* orthorhombic Mg2RhBeB5(011) [Pbam]: DFT-r2SCAN E_surf 1.8 J m-2